Computed values

A free-standing 2D crystal of hafnium trisulphide [#11] (N = 2 layers) was studied in LAK, where its E_vac − E_VBM equals 6.35 eV.